r²SCAN gives Zr10Ga6C in P-31m a DOS at the Fermi level of 0.75 per eV per atom.
r²SCAN gives the Co-Pd compound CoPd3 in P63/mmc a mean atomic volume of 14.2 Å³ per atom.
r2SCAN with spin–orbit coupling predicts that TlHBr2 in I4/mcm has a r2SCAN Eg w/ SOC of 2.19 eV.
r2SCAN+rVV10 gives the potassium thulium bismuth selenide K3Tm2BiSe6 in C2/m a valence-band separation Ev1 − Ev2 of 0.09 eV.
HSE06 predicts that MnGa2Se3S in P1 has a theoretical Eg of 2.83 eV.
r2SCAN+rVV10 shifted to the HSE06 gap predicts that KAgCdSe2 in Cmme has a theoretical E_onset − Eg of 0.67 eV, a direct optical absorption onset E_onset at 10 μm⁻¹ of 3.26 eV, an α_dir(589 nm) of 0.00 per μm and a η_max of an ideal 0.5 μm thick solar cell (direct transitions only) of 6.1 %.
r²SCAN predicts that the tantalum manganese boride Ta3MnB7 in Cmcm has a bare conduction-electron plasma energy Ep of 3.75 eV, a minimum Drude plasma frequency over polarization directions of 3.51 eV, a Q_LSP (−ε′/ε″) at 633 nm of 0.24, a solar-weighted absorptance of an optically thick sample of 36 %, a T_lum (film thickness 10 nm) of 20 % and an absorptive part ε2 of the interband dielectric function averaged from 800 to 2500 nm of 61.
r²SCAN predicts that the Mn-Pd-Au compound Mn2Pd3Au3 in Immm has a DOS at the Fermi level of 0.25 per eV per atom.
r²SCAN predicts that the Mg-Au-Sn compound Mg2AuSn in P4/mmm has an elastic stiffness constant C11 of 92.0 GPa, an elastic stiffness constant C12 of 49.0 GPa, an elastic stiffness constant C13 of 52.4 GPa, an elastic stiffness constant C33 of 67.7 GPa, an elastic stiffness constant C44 of 9.2 GPa and an elastic stiffness constant C66 of 24.7 GPa.
r²SCAN predicts that the lanthanum nickel silicide La2Ni3Si5 in Ibam has an absorptive part ε2 of the interband dielectric function averaged from 800 to 2500 nm of 34.
r2SCAN+rVV10 gives Rb3KBr4 in Pm-3m a closest K–Br contact distance of 3.39 Å and a closest Rb–Br contact distance of 3.39 Å.
r²SCAN predicts that the Na-Tl-Sn compound Na5TlSn3 in P21/c has a n(Sn 5p) per atom summed over filled states of 3.1 and a band center ε_5p − E_VBM of occupied Sn states of -1.66 eV.